Simulation summary

Ge3STe2 [Cm, #8]; PET-OMat-S (machine-learned potential) (remark: without LO-TO splitting); highest Γ-point phonon frequency: 228 cm^-1
CdHgSTe [P3m1, #156], +0.5% biaxial strain in the (11-20) plane; r2SCAN (remark: without LO-TO splitting); highest Γ-point phonon frequency: 233 cm^-1